First-principles data

ordered Sc2Se1.5Te0.25S1.25 in P2/m by rev-vdW-DF2 → calculated bandgap energy 0.9 eV
AgAs2(110) slab in P2_1/c, 11.9 Å slab by LDA → work function φ 5.1 eV
ordered Fe3Ge0.5Si0.5 in P4/mmm, ruthenium atom occupying an iron lattice site (Ru_Fe) (next to 8 Fe and 4 Ge), sublattice concentration 1/24 by PBEsol → density of states within about 0.4 eV of the Fermi energy 0.933 states/eV per atom, DOS spin polarization near EF -48.97 %, cell spin magnetic moment 48.66 μB, largest on-site spin moment 2.183 μB
RbBrF in I4/mmm by PET-MAD-S 1.6 (machine-learned potential) → GH 9.45 GPa, isotropic Young's modulus in the Voigt–Reuss–Hill (VRH) scheme 24.94 GPa, Poisson's ratio (Hill) 0.319, longitudinal wave velocity of the polycrystalline aggregate 3.051 km/s, isotropic aggregate VS 1.573 km/s, θD from elastic constants 175.4 K